Simulation summary

Crystal	System	Theory	Remark	Isotropic ¹¹⁹Sn hyperfine coupling a [MHz]	Axial ¹¹⁹Sn hyperfine coupling b (A∥ = a + 2b) [MHz]
tetragonal rutile tin(IV) oxide	Nb substitutional on Sn next to an In substitutional on Sn (Nb_Sn–In_Sn), charge +1, spin 1/2, about Cs symmetry, nucleus: Sn with 6 O at 2.05 to 2.11 Å, 4.9 Å from the atom with the most spin, mean of 2 alike	DD-PBE0 on HSE06 geometries	the isotropic part lacks core polarization	12.7	-0.64